BEEF-vdW gives Nb2GaAl3 (space group R-3m) (at 6 GPa) a volume of 15.2 Å³/atom.

AM05 predicts that Ca5VO6 (space group C2/m) (+2% uniaxial strain along [010]) (remark: not the ground state) has a volume of 12.9 Å³/atom.